compound & space group & method & VB1–VB2 splitting in the spin channel of the VBM [eV] \\
\hline
KCdFeCl$_5$ & C2/c & r2SCAN+U+rVV10 & 0.00 \\
Ba$_2$NiRhO$_6$ & Fm-3m & r2SCAN+U & 0.01 \\